Simulation summary

TaNb5Al7 in R3m / SevenNet-l3i5 (machine-learned potential) / Hill-averaged shear modulus GH: 58.69 GPa / Young's modulus E in the Hill approximation: 156.6 GPa / maximum phonon frequency at Γ (simulation cell): 581.7 cm-1 / excess enthalpy over a mechanical mixture of R-3m Ta6Al7 and R-3m Nb6Al7: -6.361 meV per atom / Poisson's ratio (Voigt–Reuss–Hill average): 0.334 / vL (polycrystal): 6.054 km/s
tetragonal La2Au4Ga3Sb in P-4m2, neutral interstitial gallium, 30 atoms per supercell, pure elements as reference / GGA-PBEsol / formation enthalpy: 1.4 eV
LiNbO3-type MgTiO3 in R3c, Mo substituting for Ti, 1 in 8 / vdW-DF / total magnetic moment per cell: 2 Bohr magnetons / largest local spin magnetic moment μ_spin: 1.394 Bohr magnetons
rhombohedral TiPt2Al4 in R-3m / r²SCAN / DOS near EF (about ±0.2 eV): 0.507 states/eV per atom / spin polarisation in the vicinity of the Fermi level: 63.15 % / largest local spin magnetic moment μ_spin: 0.821 Bohr magnetons
orthorhombic Zr2Sn in Pnma, (100) face, 8.9 Å thick layer / r²SCAN / mean nearest-neighbour (NN) spacing: 2.966 Å / film thickness measured between the outermost atomic centers: 7.388 Å / shortest nearest-neighbor distance: 2.929 Å
trigonal BaSrNiF6 in P3m1 / HSE / theoretical band-gap energy: 6.5 eV
Ba3Se2Po in P-3m1, (10-10) surface, 12.3 Å film / optB88-vdW / VBM depth below vacuum: 4.0 eV
BaAgSi in P63/mmc, (11-20) surface, 8.7 Å film / GGA-PBEsol / electron work function: 3.3 eV